Calculated properties

[r2SCAN+U] TcVRbO5 [C2/c]: formation energy = -2.12 eV/atom